harmonic transition-state theory on optB88-vdW//rev-vdW-DF2 predicts that the reaction Ru(dmbd)(CO)3* → Ru(CO)3* + dmbd* on Ru(10-15) (dmbd: 2,3-dimethylbutadiene) (remark: the same calculation in rev-vdW-DF2 missed its lab check on barriers; the path may rise further; it probably has a faster way to split; only an estimate, as no saddle converged) has a log10 of the forward rate constant in s⁻¹ (200 °C) of 5.7, a log10 of the forward rate constant in s⁻¹ (300 °C) of 7.1, a log10 of the forward rate constant in s⁻¹ (400 °C) of 8.1, a log10 of the backward rate constant in s⁻¹ (300 °C, per site at unit coverages) of -11.5 and a log10 of the reaction probability per collision from the gas (300 °C) of 0.0.
harmonic transition-state theory on RPBE//rev-vdW-DF2 gives the reaction Mo(OH)Cl4* + H* → MoCl4* + H2O* on Mo(110) (remark: only an estimate, as no saddle converged) a log10 of the forward rate constant in s⁻¹ (200 °C, per site at unit coverages) of 5.8, a log10 of the forward rate constant in s⁻¹ (300 °C, per site at unit coverages) of 7.3, a log10 of the forward rate constant in s⁻¹ (400 °C, per site at unit coverages) of 8.4 and a log10 of the backward rate constant in s⁻¹ (300 °C, per site at unit coverages) of 8.6.